Simulation summary

Formula; Space group; Method; Lead of parallel spins by the RPA [meV per magnetic atom]
TaFeMn2O6; No. 146; the RPA on the spins' coupling (on r2SCAN+U's orbitals); -105